## singly coordinated O bonded to one Hf near the a-HfO2/monolayer WSe2 interface, within non-crystalline HfO2, 1.3 Å from interface no. 1
HSE06+D3(BJ) results
remark: one site in one model; a metastable level; this method missed its lab check
energy separation from the monolayer WSe2 VBM up to the (+1/0) transition level: 0.34 eV
transition level below conduction band of monolayer WSe2 (+1/0): 1.41 eV
trap energy ET − EV for the +1/0 transition, with respect to the a-HfO2 valence band: 2.70 eV
trap level (+1/0) below EC of a-HfO2: 2.85 eV